rVV10 predicts that Ti3TeO5 [P31m] has a C13 of 6.06 GPa, a C33 of 26.62 GPa, a C44 of 2.35 GPa and a Poisson's ratio (Voigt–Reuss–Hill average) of 0.283. GGA-PBEsol gives Rh1 Ti2 Zr1 [P4/mmm, no. 123] a C13 of 103.6 GPa, a C33 of 180.6 GPa, a C44 of 76.75 GPa, a Poisson's ratio (Voigt–Reuss–Hill average) of 0.346, a longitudinal sound speed in the polycrystalline material of 5.287 km s⁻¹ and an isotropic aggregate V_S of 2.565 km s⁻¹. GGA-PBEsol gives TlScCdF6 [P312] a C13 of 21.05 GPa, a C33 of 25.42 GPa, a C44 of 10.85 GPa, a Poisson's ratio (Voigt–Reuss–Hill average) of 0.346, a longitudinal sound speed in the polycrystalline material of 3.064 km s⁻¹ and an isotropic aggregate V_S of 1.488 km s⁻¹. HSE predicts that KLaSnF6 [P3] has a C13 of 25.84 GPa, a C33 of 100.3 GPa, a C44 of 22.54 GPa, a Poisson's ratio (Voigt–Reuss–Hill average) of 0.293, a longitudinal sound speed in the polycrystalline material of 3.787 km s⁻¹ and an isotropic aggregate V_S of 2.049 km s⁻¹. GGA-PBEsol predicts that La1 Na1 O4 Sn1 [P4/nmm, no. 129] has a C13 of 87.77 GPa, a C33 of 163.3 GPa, a C44 of 25.22 GPa, a Poisson's ratio (Voigt–Reuss–Hill average) of 0.350, a longitudinal sound speed in the polycrystalline material of 5.234 km s⁻¹ and an isotropic aggregate V_S of 2.513 km s⁻¹. GGA-PBEsol gives Cu1 Mo2 Rh1 [P4/mmm, no. 123] a C13 of 208.8 GPa, a C33 of 357.7 GPa, a C44 of 127.8 GPa, a Poisson's ratio (Voigt–Reuss–Hill average) of 0.338, a longitudinal sound speed in the polycrystalline material of 5.984 km s⁻¹ and an isotropic aggregate V_S of 2.962 km s⁻¹. r²SCAN predicts that Ag1 O2 Sr1 [P4/mmm, no. 123] has a C13 of 28.85 GPa, a C33 of 141.2 GPa, a C44 of 27.20 GPa, a Poisson's ratio (Voigt–Reuss–Hill average) of 0.287, a longitudinal sound speed in the polycrystalline material of 5.247 km s⁻¹ and an isotropic aggregate V_S of 2.866 km s⁻¹. GGA-PBEsol gives In1 Ti2 Zn1 [P4/mmm, no. 123] a C13 of 89.91 GPa, a C33 of 165.8 GPa, a C44 of 89.53 GPa, an isotropically averaged Drude plasma energy of 3.577 eV, a ħω_p,ab of 4.012 eV and a ħω_p,c of 2.488 eV. GGA-PBEsol predicts that Ag2 Hg1 S4 Si1 [I-42m, no. 121] has a C13 of 60.60 GPa, a C33 of 85.29 GPa, a C44 of 22.94 GPa, a Poisson's ratio (Voigt–Reuss–Hill average) of 0.379, a longitudinal sound speed in the polycrystalline material of 4.105 km s⁻¹ and an isotropic aggregate V_S of 1.813 km s⁻¹. GGA-PBEsol predicts that Ca2 La1 Lu1 [P4mm, no. 99] has a C13 of 20.73 GPa, a C33 of 35.04 GPa, a C44 of 19.47 GPa, an isotropically averaged Drude plasma energy of 2.065 eV, a ħω_p,ab of 2.044 eV and a ħω_p,c of 2.106 eV. DFT-LDA predicts that Bi2 Mg4 Rb1 Sb1 [P4/mmm, no. 123] has a C13 of 13.17 GPa, a C33 of 39.96 GPa, a C44 of 7.44 GPa, a Poisson's ratio (Voigt–Reuss–Hill average) of 0.285, a longitudinal sound speed in the polycrystalline material of 2.971 km s⁻¹ and an isotropic aggregate V_S of 1.628 km s⁻¹. GGA-PBEsol gives Bi1 Co2 Ga1 O6 [R3, no. 146] (remark: not the ground state) a C13 of 112.2 GPa, a C33 of 180.8 GPa, a C44 of 44.55 GPa, a largest local spin magnetic moment μ_spin of 2.408 Bohr magnetons, a Poisson's ratio (Voigt–Reuss–Hill average) of 0.350 and a longitudinal sound speed in the polycrystalline material of 5.515 km s⁻¹. GGA-PBEsol gives Ba3 S4 Sr1 [R-3m, no. 166] a C13 of 34.88 GPa, a C33 of 75.27 GPa, a C44 of 36.66 GPa, a Poisson's ratio (Voigt–Reuss–Hill average) of 0.259, a longitudinal sound speed in the polycrystalline material of 4.441 km s⁻¹ and an isotropic aggregate V_S of 2.533 km s⁻¹. DFT-LDA gives Al2 Se1 Si1 [I-42d, no. 122] a C13 of 49.96 GPa, a C33 of 98.97 GPa, a C44 of 41.44 GPa, a Poisson's ratio (Voigt–Reuss–Hill average) of 0.288, a longitudinal sound speed in the polycrystalline material of 6.105 km s⁻¹ and an isotropic aggregate V_S of 3.333 km s⁻¹. GGA-PBEsol gives Ag1 Cs1 K2 O2 [I4/mmm, no. 139] a C13 of 22.35 GPa, a C33 of 67.74 GPa, a C44 of 4.85 GPa, a Poisson's ratio (Voigt–Reuss–Hill average) of 0.349, a longitudinal sound speed in the polycrystalline material of 3.341 km s⁻¹ and an isotropic aggregate V_S of 1.610 km s⁻¹. GGA-PBEsol gives Ga1 O6 S1 Sb1 [P312, no. 149] a C13 of 97.39 GPa, a C33 of 220.8 GPa, a C44 of 64.60 GPa, a Poisson's ratio (Voigt–Reuss–Hill average) of 0.355, a longitudinal sound speed in the polycrystalline material of 6.624 km s⁻¹ and an isotropic aggregate V_S of 3.136 km s⁻¹. GGA-PBEsol gives MgAg2SnS4 [I-42m] a C13 of 54.34 GPa, a C33 of 74.72 GPa, a C44 of 21.49 GPa, a Poisson's ratio (Voigt–Reuss–Hill average) of 0.386, a longitudinal sound speed in the polycrystalline material of 4.307 km s⁻¹ and an isotropic aggregate V_S of 1.857 km s⁻¹. rev-vdW-DF2 predicts that Al1 Ge1 Se1 [R-3m, no. 166] has a C13 of 12.54 GPa, a C33 of 40.56 GPa, a C44 of 8.24 GPa and a Poisson's ratio (Voigt–Reuss–Hill average) of 0.270. GGA-PBEsol predicts that Cs3 K1 Se2 [P-4m2, no. 115] has a C13 of 9.33 GPa, a C33 of 24.32 GPa, a C44 of 4.15 GPa, a Poisson's ratio (Voigt–Reuss–Hill average) of 0.335, a longitudinal sound speed in the polycrystalline material of 2.436 km s⁻¹ and an isotropic aggregate V_S of 1.215 km s⁻¹. GGA-PBEsol predicts that Ga1 O2 S1 Y1 [P4mm, no. 99] has a C13 of 59.08 GPa, a C33 of 180.3 GPa, a C44 of 40.36 GPa, a Poisson's ratio (Voigt–Reuss–Hill average) of 0.289, a longitudinal sound speed in the polycrystalline material of 6.248 km s⁻¹ and an isotropic aggregate V_S of 3.404 km s⁻¹. DFT-LDA gives Bi1 Si1 Te3 [P-31m, no. 162] a C13 of 14.51 GPa, a C33 of 28.35 GPa, a C44 of 11.62 GPa and a Poisson's ratio (Voigt–Reuss–Hill average) of 0.274. GGA-PBEsol predicts that Cs2TeCl4Br2 [I4/mmm] has a C13 of 7.86 GPa, a C33 of 16.44 GPa, a C44 of 7.27 GPa, a Poisson's ratio (Voigt–Reuss–Hill average) of 0.262, a longitudinal sound speed in the polycrystalline material of 2.221 km s⁻¹ and an isotropic aggregate V_S of 1.261 km s⁻¹. WC predicts that Ag1 Cu3 [P-6m2, no. 187] has a C13 of 89.24 GPa, a C33 of 248.5 GPa, a C44 of 36.86 GPa, a Poisson's ratio (Voigt–Reuss–Hill average) of 0.360, a longitudinal sound speed in the polycrystalline material of 4.644 km s⁻¹ and an isotropic aggregate V_S of 2.170 km s⁻¹. GGA-PBEsol predicts that Ag1 Mg1 Sr1 Zn1 [R3m, no. 160] has a C13 of 18.35 GPa, a C33 of 41.56 GPa, a C44 of 12.69 GPa, an isotropically averaged Drude plasma energy of 5.478 eV, a ħω_p,ab of 5.934 eV and a ħω_p,c of 4.428 eV.